Calculated properties

At the DFT (r2SCAN) level, cubic Ag12In3Sn (Im-3m, no. 229) shows a volume of 18.5 Å³ per atom.

According to BEEF-vdW, PtSbS (P213) has a volume of 21.1 Å³ per atom.

According to DFT (r2SCAN), cubic ZnIr2Ge (Fm-3m, no. 225) has a volume of 13.8 Å³ per atom.

According to DFT (r2SCAN), trigonal Cs2YScTe4 (P-3m1, no. 164) has a volume of 38.0 Å³ per atom.

According to DFT (r2SCAN), orthorhombic CrFe3 (Pmmn, no. 59) has a lowest optical phonon at the zone centre (negative if imaginary) of 160.6 cm⁻¹.

At the DFT (r2SCAN) level, tetragonal MgCd2ZnS4 (P-42m, no. 111) shows an elastic Debye temperature of 273.4 K.

According to MACE-MPA-0 (machine-learned potential), Ba3Lu2O6 (I4/mmm) has a formation energy of -3.17 eV per atom.

At the PET-MAD-S 1.6 (machine-learned potential) level, tetragonal Zn4SSe2Te (I-42m, no. 121) shows a formation energy of -0.82 eV per atom.

According to r2SCAN+rVV10, NaBa4Ta3O12 (Im-3m) has a volume of 14.1 Å³ per atom.

According to DFT (PBEsol), tetragonal Nb4O5 (P4_2/nmc, no. 137) (+2.4% biaxial (100) strain at constant perpendicular cell length) has a density of states within about 0.4 eV of the Fermi level of 0.355 states/eV per atom, an energy relative to the unstrained cell of 21.73 meV/atom and a mean in-plane stress, positive in tension of 12.26 GPa.

At the r2SCAN+SOC level, tetragonal PuIn3 (P4/mmm, no. 123) ((001) plane strained biaxially by +2.4%) (remark: not the ground state) shows a net magnetic moment of 0.00 μB per atom.

According to hybrid DFT (HSE06), orthorhombic Ag2In2GaSn3 (C222, no. 21) ((100) plane strained biaxially by +2%) (remark: doubtful: it relaxed to a cell whose proportions differ from the given one's by over 8%) has a volume of 24.0 Å³ per atom.

At the vdW-DF2 level, orthorhombic LiMoPO (Pmma, no. 51) ((100) plane strained biaxially by -1.2%) shows a density of states within about 0.2 eV of the Fermi level of 0.650 states/eV per atom.

At the hybrid DFT (HSE06) level, orthorhombic Zr4CN (Cmmm, no. 65) shows a calculated band gap of 0.00 eV.

At the B1WC level, monoclinic In3PAsSb (Pm, no. 6) (-3.6% axial strain along [100] at fixed cross-section) (remark: doubtful) shows an extinction coefficient at 589 nm of 0.511.

According to DFT (r2SCAN), rhombohedral YTaNi2Sn2 (R3m, no. 160) has a hole mass (harmonic mean over directions) of 0.662 m_e.

At the DFT (PBEsol) level, monoclinic Mn2Ag2AsS6 (C2/m, no. 12) (spins antiparallel between neighbouring (100) planes) shows a volume of 19.3 Å³ per atom.

At the DFT (r2SCAN) level, tetragonal ordered Cd0.5Zn0.5O (I-42d, no. 122) shows a calculated band gap of 0.34 eV.

According to mTASK, SiI3 (R-3) has a hole mass (harmonic mean over directions) of 1.938 m_e.

At the DFT (r2SCAN) level, hexagonal LiAgSi2 (P-6m2, no. 187) shows a density of states within about 0.2 eV of the Fermi level of 0.128 states/eV per atom, an elastic constant C11 of 11.18 GPa, an elastic constant C12 of 7.72 GPa, an elastic constant C13 of 0.19 GPa, an elastic constant C33 of 198.1 GPa and an elastic constant C44 of -2.11 GPa.

At the DFT (r2SCAN) level, hexagonal MnP2 (manganese diphosphide) (P6/mmm, no. 191) (remark: not the ground state) shows a density of states within about 0.4 eV of the Fermi level of 0.616 states/eV per atom and a largest spin moment on one atom of 3.817 μB.

At the DFT (r2SCAN) level, monoclinic MoAu5 (P2/m, no. 10) ((001) plane strained biaxially by -1.6%) shows a density of states within about 0.4 eV of the Fermi level of 0.501 states/eV per atom and a largest spin moment on one atom of 2.321 μB.

At the HSE06@PBE level, a nanosheet of HfSn2S6 (in-plane strain: +1.2%, biaxial) shows a calculated smallest direct gap of 2.369 eV.

According to SevenNet-0 (machine-learned potential), tetragonal LiGaSe2 (lithium gallium selenide) (P-4m2, no. 115) (remark: without LO-TO splitting) has a highest zone-center phonon frequency of 291 cm⁻¹.